DFT results

When the (001) surface plane of clinopyroxene FeCaGe<sub>2</sub>O<sub>6</sub> (d<sub>slab</sub> = 5.2 Å) is calculated with DFT (r2SCAN), the net moment is 0.4 μB/atom.